Simulation summary

crystal; symmetry; theory; result
monoclinic V-Ir-Pt compound V2IrPt8; C2/m; DFT-r2SCAN; "sizes of spin moments (with spin-orbit coupling, V) 1.08 μB; sizes of spin moments (with spin-orbit coupling, Ir) 0.14 μB; net spin moment (with spin-orbit coupling) 1.82 μB per formula unit"
LaCeCu2O2Te2; P4mm; DFT-r2SCAN; sizes of spin moments (with spin-orbit coupling, Ce) 0.89 μB
rhombohedral thallium manganese scandium selenide (Tl4MnSc3Se8); R-3m; r2SCAN+rVV10; "sizes of spin moments (with spin-orbit coupling, Mn) 4.18 μB; net spin moment (with spin-orbit coupling) 4.40 μB per formula unit"
orthorhombic Br2Cs2F4U; Immm; r2SCAN+U; "sizes of spin moments (with spin-orbit coupling, U) 1.51 μB; net spin moment (with spin-orbit coupling) 1.88 μB per formula unit"